Simulation summary

r2SCAN with HSE06's shift gives In2O3-SnO2 glass (48.1 mol% In2O3, balance SnO2) (remark: a learned potential made the glass) a refractive index at 633 nm of 2.109. r2SCAN with HSE06's shift gives ZnO-In2O3-SnO2 glass (30.8 mol% SnO2 and 18.3 mol% In2O3, balance ZnO) (remark: a learned potential made the glass) a refractive index at 633 nm of 2.111. r2SCAN with HSE06's shift predicts that ZnO-Al2O3-Ga2O3 glass (molar ratio 80.2:15:4.8) (remark: a learned potential made the glass) has a refractive index at 633 nm of 1.901. r2SCAN with HSE06's shift gives ZnO-SiO2-SnO2 glass (molar ratio 49:29:22) (remark: a learned potential made the glass) a refractive index at 633 nm of 1.831. r2SCAN with HSE06's shift predicts that amorphous Sn71In20Ga9 oxide (remark: a learned potential made the glass) has a refractive index at 633 nm of 2.087. r2SCAN with HSE06's shift predicts that amorphous Sn49In31Al20 oxide (remark: a learned potential made the glass) has a refractive index at 633 nm of 2.013. r2SCAN with HSE06's shift gives Si0.38N0.3H0.32 glass (ρ = 1.903 g/cm³) (remark: a learned potential made the glass; this method failed a lab check: refractive index) a refractive index at 633 nm of 1.975. r2SCAN with HSE06's shift gives ZnO-In2O3 glass (28.2 mol% In2O3, balance ZnO) (remark: a learned potential made the glass) a refractive index at 633 nm of 2.165. r2SCAN with HSE06's shift predicts that In2O3-ZnO-SnO2 glass (28.8 mol% ZnO and 27.3 mol% SnO2, balance In2O3) (remark: a learned potential made the glass) has a refractive index at 633 nm of 2.130. r2SCAN with HSE06's shift predicts that ZnO-Ga2O3-HfO2 glass (molar ratio 67.4:12.4:20.2) (remark: a learned potential made the glass) has a refractive index at 633 nm of 1.988. r2SCAN with HSE06's shift predicts that Ga2O3-MgO-ZnO glass (molar ratio 33.3:40:26.7) (remark: a learned potential made the glass) has a refractive index at 633 nm of 1.869. r2SCAN with HSE06's shift predicts that Si0.73C0.2H0.07 glass (ρ = 2.381 g/cm³) (remark: a learned potential made the glass; this method failed a lab check: refractive index) has a refractive index at 633 nm of 3.743. r2SCAN with HSE06's shift predicts that In2O3-SiO2-ZnO glass (molar ratio 46:39.4:14.6) (remark: a learned potential made the glass) has a refractive index at 633 nm of 1.911. r2SCAN with HSE06's shift predicts that B0.48N0.1H0.42 glass (ρ = 2.148 g/cm³) (remark: a learned potential made the glass; this method failed a lab check: refractive index) has a refractive index at 633 nm of 2.815. r2SCAN with HSE06's shift predicts that Ga2O3-SnO2-ZnO glass (molar ratio 29:37.4:33.5) (remark: a learned potential made the glass) has a refractive index at 633 nm of 1.995. r2SCAN with HSE06's shift predicts that amorphous Si56La30Mg8K6 oxide (remark: a learned potential made the glass) has a refractive index at 633 nm of 1.690. r2SCAN with HSE06's shift gives amorphous Si28La27Al23B22 oxide (remark: a learned potential made the glass) a refractive index at 633 nm of 1.712. r2SCAN with HSE06's shift predicts that Ga2O3-ZnO-WO3 glass (molar ratio 36.1:44.9:19) (remark: a learned potential made the glass) has a refractive index at 633 nm of 1.929. r2SCAN with HSE06's shift gives In2O3-ZnO-SiO2 glass (molar ratio 48.1:37:14.8) (remark: a learned potential made the glass) a refractive index at 633 nm of 2.048. r2SCAN with HSE06's shift predicts that amorphous Zn36Ga25Si25Sn14 oxide (remark: a learned potential made the glass) has a refractive index at 633 nm of 1.821. r2SCAN with HSE06's shift gives In2O3-ZnO-GeO2-SnO2 glass (molar ratio 27.4:38.2:17.8:16.6) (remark: a learned potential made the glass) a refractive index at 633 nm of 2.044. r2SCAN with HSE06's shift predicts that SiO2-La2O3-Y2O3-Al2O3 glass (molar ratio 68.4:14.5:11.2:5.9) (remark: a learned potential made the glass) has a refractive index at 633 nm of 1.728. r2SCAN with HSE06's shift gives amorphous In54Sn26Zn20 oxide (remark: a learned potential made the glass) a refractive index at 633 nm of 2.126. r2SCAN with HSE06's shift gives Al2O3-ZnO-SnO2 glass (molar ratio 25:48.8:26.2) (remark: a learned potential made the glass) a refractive index at 633 nm of 1.893. r2SCAN with HSE06's shift predicts that amorphous In50Hf26Zr24 oxide (remark: a learned potential made the glass) has a refractive index at 633 nm of 2.108. r2SCAN with HSE06's shift gives In2O3-GeO2-ZnO-Al2O3 glass (molar ratio 39.3:32.6:19.3:8.9) (remark: a learned potential made the glass) a refractive index at 633 nm of 1.959. r2SCAN with HSE06's shift predicts that amorphous In51Ga27Si22 oxide (remark: a learned potential made the glass) has a refractive index at 633 nm of 1.897. r2SCAN with HSE06's shift predicts that Si0.72N0.05H0.23 glass (ρ = 2.195 g/cm³) (remark: a learned potential made the glass; this method failed a lab check: refractive index) has a refractive index at 633 nm of 3.644. r2SCAN with HSE06's shift predicts that amorphous Zn35Ge27In26Si12 oxide (remark: a learned potential made the glass) has a refractive index at 633 nm of 1.876. r2SCAN with HSE06's shift predicts that SnO2-Ga2O3-ZnO glass (molar ratio 62.9:14.3:22.9) (remark: a learned potential made the glass) has a refractive index at 633 nm of 2.038. r2SCAN with HSE06's shift predicts that In2O3-SiO2-Ga2O3 glass (molar ratio 55.9:30.5:13.6) (remark: a learned potential made the glass) has a refractive index at 633 nm of 1.952. r2SCAN with HSE06's shift predicts that ZnO-SnO2-ZrO2 glass (molar ratio 41:40:19) (remark: a learned potential made the glass) has a refractive index at 633 nm of 2.064.